Calculated properties

At the ωB97M-V//r2SCAN+rVV10 level, the reaction O-H* + Ru(PhEt)(Et-chd) → O-Ru(PhEt)(Et-chd·H)* (Ru(PhEt)(Et-chd) = (1-ethyl-1,4-cyclohexadiene)(ethylbenzene)ruthenium) on methylated a-SiO<sub>2</sub> representing SiOCH, with surface densities of 2.8 nm⁻² for Si-CH<sub>3</sub> and 1.4 nm⁻² for OH (surface cell area 1.45 nm²) (remark: r2SCAN+rVV10 missed its lab check on barriers; a lower path may exist; one patch of a glass that a learned potential made; the slab may have a lower form) shows an activation energy from the adsorbed state of 1.40 eV and an apparent activation energy relative to the separated reactants of 0.37 eV.

At the r2SCAN+rVV10 level, a bilayer of MoSSe (S-Mo-Se from the bottom) on MoSe2 with its upper layer shifted 7/12 of the cell's long diagonal from AbA AbA stacking (sites lettered from the bottom, anions in capitals, strained to a common lattice, AbA BcB is at 1/3) (remark: not checked against measurements) shows an E − E(AbA BcB) of 13.29 meV per unit cell, an interlayer distance between facing atomic planes of 3.229 Å and a dipole potential step (upper vacuum relative to lower vacuum) of 679.5 mV.

According to ωB97X-D3(BJ), gaseous Al(iPr)2⁻ (singlet, anion of: diisopropylaluminium) has a Hirshfeld partial charge on aluminum of -0.13 e and a Hirshfeld charge on each isopropyl ligand of -0.43 e.

According to rev-vdW-DF2, adsorbed Al(CH<sub>3</sub>)<sub>2</sub>F on Al/Ir-terminated IrAl(110) has a ZPE change on adsorption of 0.06 eV, a net Bader charge of the adsorbate of 0.27 e, a work function shift on adsorption at 1 adsorbate per 1.02 nm² of -0.28 eV and a wavenumber of the stiffest harmonic adsorbate mode of 3016 1/cm.

According to r2SCAN with semicore states, a Zn atom (bonded to 4 O at 1.98 to 2.00 Å) in amorphous In-Zn-O with In:Zn = 1:1 (melt-quench model no. 4, without defects) (remark: such values missed their lab check; a learned potential made the glass) has a ⁶⁷Zn quadrupolar coupling constant C_Q of -11.0 MHz.

According to RPBE//rev-vdW-DF2, the reaction Ru(Me-amd)2(CO)2* → Ru(CH3NC(CH3)NCH2)(Me-amd)(CO)2* + H* on Ru(0001) (Me-amd: N,N'-dimethylacetamidinate) has an activation barrier relative to the adsorbed reactant of 0.65 eV and a saddle-point energy with respect to the gaseous reactant of 0.48 eV.

At the DFT (PBEsol) level, the band of the antisymmetric C-H stretch of CH3 bonded to Si (2 modes per cell) at the reacting site before the step SiH2CH3* → SiH* + CH4(g) (at two bonded surface atoms (Si-SiH2CH3 and Si-H)) on otherwise H-saturated Si(110) surface (1.3 nm² surface cell) (remark: not checked against measurements; rough, from few k-points) shows an integrated IR absorption intensity per cell, summed over both in-plane polarisations of 3.0 km/mol.

At the ωB97M-V/SMD//B3LYP-D4 with no outer waters level, the aqueous conversion of [Zn(OH)2(H2O)3] (distorted trigonal bipyramidal, singlet) to [Zn(OH)2(H2O)] (T-shaped, singlet) (balanced with H2O(l)) (remark: not checked against measurements) shows a ΔG° at 25 °C of 6.2 kJ mol⁻¹.

According to r2SCAN meta-GGA, an O atom (bonded to 4 In; 3.30 Å from the defect) at interstitial H (charge +1; as a hydroxyl; nearest metals In at 2.6 Å, In at 2.6 Å, In at 2.7 Å, In at 3.2 Å and In at 3.5 Å) in amorphous In-Ga-Zn-O (In:Ga:Zn = 4:1:1) (remark: not checked against measurements; a learned potential made the glass; the structure isn't a minimum in HSE06; without the cell's charged background, about 0.2 eV higher per unit of positive charge; with the core hole its sign may differ) has an O 1s binding energy shift in the initial-state approximation, relative to the O mean in the pristine film of 0.26 eV and an initial-state O 1s core-level binding energy shift relative to the same atom in the defect-free structure of 0.11 eV.

At the PBEsol on r2SCAN+rVV10 geometries level, a w-Al<sub>0.67</sub>Sc<sub>0.33</sub>N(0001) capacitor (Pt(111) electrodes, shorted, V = 0) (8 cation planes thick, ordered alloy with zigzag chains of the rarer cation, fcc Pt strained to fit the film, single domain, with 1 N added for each outermost cation at its top interface, polarized away from the top interface) (remark: not checked against measurements; an interface reacted) shows an E<sub>z</sub> in the film (+z along the out-of-plane polarization) of -0.5 MV/cm.

At the B2GP-PLYP-D3(BJ)//ωB97X-D3(BJ) level, F atom elimination from ZrF(OH)<sub>3</sub> upon gas-phase electron capture to leave the Zr(OH)<sub>3</sub>⁻ anion (remark: not checked against measurements) shows a 0 K thermochemical limit for the reaction of 6.40 eV.

According to HSE06 hybrid DFT, the C-on-S substitutional defect in suspended monolayer 2H-WS<sub>2</sub> subjected to 2% equibiaxial tension (remark: such values missed their lab check) has an acceptor ionization energy (0/1-) of 1.36 eV, an E<sub>c</sub> − ε(0/1-) of 0.52 eV and a (0/-1) charge transition level relative to the vacuum level of -4.67 eV.

According to LAK on r2SCAN geometries, an O atom (neighbours Ga at 1.84 Å (which has 3 O), Ga at 1.92 Å (5 O), In at 2.21 Å (6 O); 2.84 Å from the defect) at an O vacancy (charge +1; the missing O was bonded to 1 Ga and 2 Zn; nearest metals Ga at 1.8 Å, Zn at 2.0 Å, Zn at 2.4 Å, Zn at 3.5 Å and Zn at 3.7 Å) in amorphous In-Ga-Zn-O (In:Ga:Zn = 1:1:2) (remark: a learned potential made the glass; this form is never the stable one in HSE06) has a s-orbital spin population in the atom's PAW sphere of 0.008 electrons and an atomic p spin population (PAW sphere) of 0.066 electrons.

At the DFT (PBEsol) level, Zn<sub>Zr</sub> in m-zirconia (q = -2) shows an on-site spring constant k<sub>min</sub> of zinc in the most compliant direction of 4.3 eV/Å², an on-site force constant of Zn along the intermediate principal axis of 6.6 eV/Å² and a maximum principal value of the onsite force-constant tensor Φ<sub>ii</sub> of the zinc atom of 8.5 eV/Å².

At the r2SCAN + T-matrix and Boltzmann transport level, interstitial O in BN (space group F-43m) (neutral, 1e20 defects/cm³) (remark: this method missed its lab check) shows a lattice thermal conductivity at 300 K with a boundary scattering length of 20 nm of 57.1 W/(m·K), a lattice thermal conductivity at 300 K with a boundary scattering length of 100 nm of 141 W/(m·K) and a lattice thermal conductivity at 300 K with a boundary scattering length of 1000 nm of 256 W/(m·K).

At the r2SCAN meta-GGA level, the molecular O<sub>2</sub> interstitial defect in low-density a-InGaZnO<sub>4</sub> (4.75 g/cc) (charge -1, as a superoxide ion, with O bonded to Zn at 1.97 Å, and O bonded to In at 2.51 Å) (remark: a learned potential made the glass) shows a d(O–O) of 1.330 Å, a maximum harmonic wavenumber ν̃_max of the defect atoms, host held fixed of 1175 1/cm and an avg. Bader charge per atom of that O of -0.39 e.